- amorphous InGaZnO4 (cooled at 3 K/ps), O atom (of those within 4 Å) whose 1s level changes most at an O vacancy holding two H (charge 0): r2SCAN (remark: such values missed their lab check; a learned potential made the glass; some sites include a lasting rearrangement of the glass) mean magnitude of the ¹⁷O quadrupolar coupling constant C_Q over 7 sites 4.63 MHz, smallest absolute ¹⁷O quadrupole coupling constant C_Q among 7 sites 2.15 MHz, ¹⁷O NMR quadrupolar coupling magnitude abs(C_Q), highest of 7 sites 6.19 MHz, standard deviation (1σ) of the magnitude of the ¹⁷O quadrupolar coupling constant C_Q over 7 sites 1.62 MHz